Computed values

According to GGA-PBEsol, a neutral vacant oxygen site (site 1 of 2) in Mo2VO6 (space group P42/mnm, tetragonal) (36-atom cell, chemical potentials of the pure elements) (remark: doubtful) has a formation energy of 5.1 eV.
At the v2-sregTM level, α-cristobalite beryllium difluoride(0 0 1) surface (space group P41212, tetragonal) (9.9 Å thick layer) shows an electron affinity χ of 2.7 eV.
At the HSE level, a ruthenium substitutional on hafnium in tetragonal strontium hafnium oxide (space group I4/mcm, tetragonal) (1 out of 6) (remark: doubtful: it includes the strain energy of another functional's geometry) shows a substitution energy E_sub of 8.2 eV.
According to r2SCAN+D3(BJ)+SOC, In3Ga2As3Sb2 (space group Imm2) (remark: doubtful: it includes the strain energy of another functional's geometry) has a formation energy of -0.3 eV atom⁻¹.
According to PBEsol+SOC, copper trifluoride (CuF3) (space group C2/m, monoclinic) has a magnetization M of 0.5 Bohr magnetons per atom.
At the HISS level, Sr2ZnPAs(1 1 0) surface (space group Cmc21, orthorhombic) (8.2 Å thick layer) (remark: doubtful: it includes the strain energy of another functional's geometry) shows a surface formation energy of 0.9 J m-2.
According to HISS, SrSbS2I(1 1 0) surface (space group P21/m, monoclinic) (12.6 Å thick layer) (remark: doubtful: the cells may differ in a second way, such as a distortion that only some of them made, so their differences needn't come from the stated change) has a theoretical bandgap of 3.0 eV.
According to optB86b-vdW, Mn2NiAl3(1 0 1) surface (space group P4/mmm, tetragonal) (8.0 Å thick layer) (remark: doubtful: it includes the strain energy of another functional's geometry) has a surface formation energy of 2.3 J m-2.
According to vdW-DF, ScIn2AlN4 (space group R-3m, rhombohedral) has a theoretical maximum gap around the Fermi energy of 1.788 eV and a theoretical highest occupied to lowest unoccupied eigenvalue gap of 1.788 eV.
According to PET-OMAD-S (machine-learned potential), Nb2V3Ru (space group Cmmm, orthorhombic) has a B0 of 186 GPa.
According to MACE-MPA-0 (machine-learned potential), an yttrium substitutional on gadolinium in GdAl2Si2 (space group P-3m1, trigonal) (1 out of 6) has a substitution energy E_sub of 0.1 eV.
At the HSE level, TiTaMo2(0 0 1) surface (space group Cmcm, orthorhombic) (4.5 Å thick layer) shows a density of states within about 0.2 eV of the Fermi energy of 1.096 states/eV per atom.
According to HSE, a phosphorus substitutional on sulfur (next to 4 Zn) in MgZn2S3 (space group P31m, trigonal) (1 out of 18) (remark: doubtful: it includes the strain energy of another functional's geometry) has a substitution energy E_sub of 3.1 eV.
At the GGA-PBEsol level, Pt4AgZn5 (space group P4/mmm, tetragonal) shows a B0 of 175 GPa.
At the r²SCAN level, an iron substitutional on platinum in PtAu2 (space group I4/mmm, tetragonal) (1 out of 9) (remark: doubtful) shows a substitution energy E_sub of -0.2 eV.
At the r²SCAN level, EuI2 (space group Pbca) shows a highest spin moment of any atom of 6.986 μ_B.
According to r²SCAN, MgCdZn2O4 (space group Amm2, orthorhombic) has a unit-cell edge length a of 3.321 Å, a b lattice parameter of 7.856 Å and a c lattice constant of 8.274 Å.
At the GGA-PBEsol level, MgGa5(1 1 0) surface (space group C2/m, monoclinic) (11.0 Å thick layer) (remark: doubtful) shows a density of states within about 0.2 eV of the Fermi energy of 0.369 states/eV per atom.
According to GGA-PBEsol, Gd2OS2(1 1 0) surface (space group P21/c, monoclinic) (10.6 Å thick layer) has a surface formation energy of 1.1 J m-2.
According to rev-vdW-DF2, Ag substituting for Pt in Sr2PtH4 (space group I4/mmm) (1 in 5) (remark: doubtful: it includes the strain energy of another functional's geometry) has a substitution energy E_sub of 1.5 eV.
According to GGA-PBEsol, Pd4AgO8 (space group C2/m, monoclinic) has a formation energy of -0.4 eV atom⁻¹.
At the r2SCAN-L level, Mg2HfTi3O10 (space group Cm, monoclinic) (remark: doubtful: it includes the strain energy of another functional's geometry) shows a formation energy of -3.3 eV atom⁻¹.
According to r²SCAN, Ti3Ge(0 0 1) surface (space group Cmcm, orthorhombic) (9.1 Å thick layer) has a surface formation energy of 2.0 J m-2.
At the TASK level, a neutral Y vacancy (site 3 of 3) in Y6TaNbO14 (space group C2/m) (44-atom cell) shows a total spin magnetic moment of the cell of 3 μ_B and a highest spin moment of any atom of 0.749 μ_B.
According to r2SCAN+SOC, Cs4ZnAs2 (space group R-3m, rhombohedral) has an effective mass of electrons of 0.29 m0.
At the GGA-PBEsol level, a neutral hydrogen interstitial in LaNi6Si4 (space group P-6m2, hexagonal) (33-atom cell, chemical potentials of the pure elements) shows a formation energy of 0.4 eV.
At the optB88-vdW level, MoSiGe (space group I4mm, tetragonal) shows a density of states within about 0.4 eV of the Fermi energy of 0.169 states/eV per atom.
According to HSE, In5P2As3(1 0 0) surface (space group C2, monoclinic) (4.7 Å thick layer) has a ⟨dNN⟩ of 2.578 Å, a slab thickness between the outermost nuclei of 5.378 Å and a separation of the closest pair of atoms of 2.339 Å.
At the r²SCAN level, a neutral vacant tungsten site (site 2 of 2) in Ta4W3Mo (space group Pmmm, orthorhombic) (periodic cell with 32 atoms) (remark: doubtful: the average over energy may be far from the value at the Fermi level itself, and can even change the other way) shows a density of states within about 0.4 eV of the Fermi energy of 0.825 states/eV per atom.
At the GGA-PBEsol level, a (100) film of RbO2 (about 10 Å thick, with Ba for the outermost Rb) shows a density of states within about 0.2 eV of the Fermi energy of 1.799 states/eV per atom.
According to r²SCAN, AuAg3In8 (space group Pm-3m, cubic) has a cell volume per atom of 24 A^3/atom.
At the GGA-PBEsol level, AgGa2Al3(0 1 0) surface (space group C2/m, monoclinic) (8.7 Å thick layer) (remark: doubtful) shows a density of states within about 0.2 eV of the Fermi energy of 0.332 states/eV per atom.